DFT results

transition-state theory on HSE06-D3(BJ)//r2SCAN+rVV10 predicts that the reaction [C2H2O2]H* + RuO4 → [C2H2O2]ORuO2(OH)* at a full inhibitor layer of acetic acid (bound by AcOH + OH* → C2H3O2* + H2O; 3.4 per nm²) on a-SiO2 slab with 4.1 surface OH per nm² (1.45 nm² surface unit cell, gas-phase pressure of 10 Pa) (remark: not checked against measurements; one patch of a glass that a learned potential made; the slab has a lower form; with estimated vibrations) has a common logarithm of the net per-site reaction rate in s⁻¹ at 150 °C, competition from other reactions ignored of -10.6, a common logarithm of the net per-site reaction rate in s⁻¹ at 250 °C, competition from other reactions ignored of -8.6 and a common logarithm of the net per-site reaction rate in s⁻¹ at 350 °C, competition from other reactions ignored of -7.2.